Computed values

Q: What does rev-vdW-DF2 give for Ta(CH3)3(NH2)Cl2_ad on N-term. ε-TaN(10-11) (remark: a bond is so stretched that an adsorbate may be little more than its pieces; a pose with a barely broken bond is lower; some starts fell apart, so it may be short-lived)?
A: The adsorbate net charge from Bader charge analysis is -0.61 e, the ΔΦ upon adsorption (1 adsorbate per 1.12 nm²) is 0.41 eV and the top harmonic vibrational frequency of the adsorbed species is 3427 cm⁻¹.

Q: What does rev-vdW-DF2 give for SiHOC(CH3)(CHC(CH3)(O)) adsorbed on Sc/Si-terminated ScSi(010) (axes c < a < b) (remark: the program warned about an electronic state)?
A: The adsorbate net charge from Bader charge analysis is -1.86 e, the ΔΦ upon adsorption (1 adsorbate per 1.16 nm²) is 0.47 eV and the top harmonic vibrational frequency of the adsorbed species is 3041 cm⁻¹.

Task: estimate the r²SCAN+rVV10 result for H2O adsorption on OH- and H-covered Ge(100)-2×1, one OH and one H per dimer, all OH on the same side of the row (molecular adsorption, coverage 0.78 nm⁻²).
Answer: Q_Bader(adsorbate), net -0.01 e and adsorption-induced vacuum level shift -0.05 eV

Task: estimate the r²SCAN+rVV10 result for GaMe3 adsorbed on aminated monoclinic HfO2(001), with 3.8 bridging NH2 and 3.8 bridging OH per nm² (molecular adsorption, coverage 0.95 nm⁻²) (remark: the surface is metastable, as it has a lower form).
Answer: Q_Bader(adsorbate), net -0.06 e and adsorption-induced vacuum level shift 0.67 eV